First-principles data

When TaHfInC in No. 164 is calculated with r2SCAN, the E_form is -0.66 eV atom⁻¹.
When PbAgBi in No. 186 (in the CdAgBi lattice) is calculated with PBEsol (remark: without LO-TO splitting), the highest-frequency Γ mode without LO–TO splitting is 149 cm⁻¹.
We ran PET-MAD-S 1.6 (machine-learned potential) on SnPo in No. 216 and found that its atomic volume is 47.7 A^3/atom.
We ran r2SCAN on BeAg₂SiS₄ in No. 121 and found that its maximum zone-centre phonon frequency ω_max of the modelled cell is 586.3 cm⁻¹.
When Ca₃In₆Bi₂Sb in No. 12 is calculated with HSE06, the calculated energy band gap is 0.00 eV.
We ran PET-OMAD-S (machine-learned potential) on Ti3Bi in Pm-3n and found that its speed of sound (longitudinal, polycrystalline) is 4.237 km/s, its polycrystalline shear wave velocity is 1.845 km/s and its ΘD (elastic) is 237.1 K.
When Mo₂CuNi in No. 25 is calculated with PET-OMat-S (machine-learned potential), the atomic volume is 13.5 A^3/atom.
We ran TASK on Rb₃WO₃F₃ in No. 146 and found that its conduction-band effective mass is 5.27 m₀.
We ran PET-MAD-S 1.6 (machine-learned potential) on ordered Ga₀.₅Al₀.₅N in No. 129 and found that its atomic volume is 8.8 A^3/atom.
When KNbS₂ in No. 194 is calculated with PET-OMat-S+D3(BJ) (machine-learned potential), the mean phonon thermal conductivity κph at a temperature of 300 K is 13.84 W m-1 K-1, the lattice thermal conductivity perpendicular to the c axis at 300 K is 17.44 W m-1 K-1, the phonon thermal conductivity along the c-axis at 300 K is 6.638 W m-1 K-1 and the lattice thermal conductivity (κxx + κyy + κzz)/3 at 300 K with one isotope per element is 14.19 W m-1 K-1.
We ran PBEsol on LaAlGa₂ in No. 164 (remark: doubtful: the cell is unstable against strain in DFT) and found that its elastic stiffness c11 is 123.0 GPa, its elastic stiffness c12 is 39.86 GPa, its elastic stiffness c13 is 52.21 GPa, its elastic stiffness c33 is 97.25 GPa and its elastic stiffness c44 is -133.5 GPa.
When HfTiZnCu in No. 99 (in the HfTiAuCu lattice) is calculated with r2SCAN, the density of electronic states g(E) within roughly 0.2 eV on either side of the Fermi level is 0.354 states/eV per atom, the avg. Fermi velocity vF is 4.791 10⁵ m/s, the direction-averaged Drude plasma frequency is 3.704 eV, the intraband plasma energy for polarisation parallel to the basal plane is 4.327 eV, the Drude plasma energy ħω_p along the c axis is 1.930 eV and the ⟨ρλ⟩ (orientational average) is 18.97 10⁻¹⁶ Ω m².
When HfPtSe₃Te in No. 156 (under biaxial strain of -0.75% in the (0001) plane) is calculated with HSE06+D3(BJ), the energy relative to the unstrained structure is 1.291 meV per atom and the mean in-plane stress (negative in compression) is -1.218 GPa.
When Ge₂Si₂C in No. 160 (under biaxial strain of +2.4% in the (0001) plane) is calculated with PBEsol, the calculated energy band gap is 0.00 eV.
We ran PET-OMAD-S (machine-learned potential) on TiTaV₂Ge₂ in No. 99 and found that its frequency of the lowest Γ-point optical mode (negative values denote imaginary frequencies) is 96.83 cm⁻¹.
We ran BEEF-vdW on Y₄AsP₂Se in No. 10 (under biaxial strain of +1.5% in the (001) plane) and found that its density of electronic states g(E) within roughly 0.2 eV on either side of the Fermi level is 0.232 states/eV per atom, its energy relative to the unstrained structure is 4.842 meV per atom and its mean in-plane stress (negative in compression) is 2.179 GPa.